trigonal Al3Sr3Si2SbO14 [P321, no. 150] / HSE / computed bandgap energy 6.00 eV
rhombohedral Zr2Hf2C3O [R-3m, no. 166] / AM05 / computed bandgap energy 0.00 eV
monoclinic C5H4F2OS2 [C2/c, no. 15], +0.5% biaxial strain in the (100) plane / MS1 / computed bandgap energy 3.83 eV
monoclinic VZnO3 [C2/c, no. 15], spins ferromagnetic / GGA-PBEsol / computed bandgap energy 0.00 eV
GaAl4BP6 [P3m1] / HSEsol / computed bandgap energy 1.69 eV
ZrNi2Cd3 [P6/mmm], on the lattice of ZrNi2Zn3 / SCAN / computed bandgap energy 0.00 eV
Hg6S4SeTe [P3m1], -3% uniaxial strain along [11-20], other dimensions held / PBE0 (remark: doubtful) / computed bandgap energy 0.76 eV
triclinic C6Al2Cl10N2S4 [P-1, no. 2], at 1.5 GPa / DD-RSH-CAM / computed bandgap energy 2.30 eV